Computed values

AM05 run on SnPbGeCSi8 (P1) finished: density of states within about 0.4 eV of the Fermi energy = 0.132 states/eV per atom
MS2 run on AgAuAl2 (P4mm) finished: density of states within about 0.4 eV of the Fermi energy = 0.266 states/eV per atom
HISS run on LuScAl4S8 (C2/m) finished: density of states within about 0.4 eV of the Fermi energy = 0.229 states/eV per atom
SG4 run on Ti2AlN (C2/m) finished: density of states within about 0.4 eV of the Fermi energy = 0.496 states/eV per atom
HSE06+D3(BJ) run on TiSn3S6Te2 (P3m1) finished: density of states within about 0.4 eV of the Fermi energy = 0.146 states/eV per atom, G_VRH = 24.25 GPa, Hill-averaged Young's modulus = 60.99 GPa, elastic stiffness coefficient c11 = 117.4 GPa, elastic stiffness coefficient c12 = 40.51 GPa, elastic stiffness coefficient c13 = 16.47 GPa
PBEsol run on Ta3W3Li4 (Amm2) finished: density of states within about 0.4 eV of the Fermi energy = 0.815 states/eV per atom, highest zone-center phonon frequency of the computed cell = 416.5 cm^-1
vdW-DF3-opt2 run on HfTa3Nb2C6 (P3m1) finished: density of states within about 0.4 eV of the Fermi energy = 0.314 states/eV per atom
LDA run on IrNi2Cu (P4/mmm) finished: density of states within about 0.4 eV of the Fermi energy = 1.250 states/eV per atom
AM05 run on Ti5TaN6 (P-3m1) finished: density of states within about 0.4 eV of the Fermi energy = 0.425 states/eV per atom
HSE06 run on IrIn (Pm-3m) finished: density of states within about 0.4 eV of the Fermi energy = 0.437 states/eV per atom, highest zone-center phonon frequency of the computed cell = 199.3 cm^-1
HSE06 run on B2 TiRu (Pm-3m) finished: density of states within about 0.4 eV of the Fermi energy = 0.153 states/eV per atom
r²SCAN+D3(BJ) run on TiMo3S6Te2 (P3m1), +3% biaxial strain in the (0001) plane finished: density of states within about 0.4 eV of the Fermi energy = 0.227 states/eV per atom, ΔE vs. the undeformed cell = 24.37 meV per atom, mean biaxial stress (tension positive) = 6.189 GPa
optPBE-vdW run on LaYRu2Co2B4 (C222) finished: density of states within about 0.4 eV of the Fermi energy = 0.447 states/eV per atom
r²SCAN run on La8AgAuAl2 (I4/mmm) finished: density of states within about 0.4 eV of the Fermi energy = 0.959 states/eV per atom
r²SCAN+SOC run on Ca2La4PdPt5 (I4/mmm) finished: density of states within about 0.4 eV of the Fermi energy = 0.493 states/eV per atom
LDA run on Ta2C (Fd-3m) finished: density of states within about 0.4 eV of the Fermi energy = 0.669 states/eV per atom